DFT results

PET-OMat-S (machine-learned potential) run on HgNa₂Br₂I₂ (No. 1), on the lattice of Ag2HgBr2I2 (remark: without LO-TO splitting) finished: maximum zone-center phonon frequency (no LO-TO splitting) = 162 cm^-1
DFT-PBEsol run on Sn₂Ru₂LaCa (No. 99), +1.5% biaxial strain in the (001) plane (remark: without LO-TO splitting) finished: maximum zone-center phonon frequency (no LO-TO splitting) = 209 cm^-1
DFT-r2SCAN run on In₃AsS₃ (No. 8), +4.5% uniaxial strain along [001] (remark: without LO-TO splitting) finished: maximum zone-center phonon frequency (no LO-TO splitting) = 342 cm^-1
DFT-r2SCAN run on NbAlSr₂O₆ (No. 225) (remark: without LO-TO splitting) finished: maximum zone-center phonon frequency (no LO-TO splitting) = 849 cm^-1